compound, space group, case, method, remark, result
Co4 Fe3, #12, (11-2) face, DFT-r2SCAN, -, surface formation energy 2.59 J/m²
Be1 Lu2 O4, #122, -, DFT-r2SCAN, -, density 8.15 g cm⁻³; formation energy ΔE_cp relative to the most competing phases 117 meV/atom; energy of cohesion 6.89 eV per atom
B1 Ir2, #11, -, DFT-r2SCAN, -, net magnetization 0.00 μB/atom
Ni2 O6 Si1 Ti1, #6, -, r2SCAN+U, the magnetic order is undecided, highest magnetic moment on any atom 1.72 Bohr magnetons; magnetisation μ_0M 0.06 T; min(E_non-FM) − E_FM -2 meV per magnetic atom
B4 Ga9, #12, no spin, DFT-r2SCAN, -, volume 16.2 Å^3/atom
Ba2Ag2WTe5, P-3, -, DFT-r2SCAN, -, volume 32.9 Å^3/atom
Br2 Cu1 F12 Nb2, #2, -, rev-vdW-DF2, -, enthalpy of formation -2.52 eV per atom
Ni1 O6 Si1 Y2, #14, -, r2SCAN+U, -, highest magnetic moment on any atom 1.64 Bohr magnetons; magnetisation μ_0M 0.00 T; min(E_non-FM) − E_FM -7 meV per magnetic atom
YGa3N4, P63mc, -, DFT-r2SCAN, -, volume 12.9 Å^3/atom
N11 Pb1 Ti11, #129, -, DFT-r2SCAN, -, density 5.89 g cm⁻³; formation energy ΔE_cp relative to the most competing phases 64 meV/atom; energy of cohesion 6.45 eV per atom; N(E_F) 0.40 per eV per atom
Hg6 S6 Ti2 V1, #148, -, DFT-r2SCAN, the magnetic order is undecided, net magnetization 0.09 μB/atom
Mn1 N2 Sr1, #4, -, DFT-r2SCAN, -, density 5.04 g cm⁻³; formation energy ΔE_cp relative to the most competing phases 121 meV/atom; energy of cohesion 4.37 eV per atom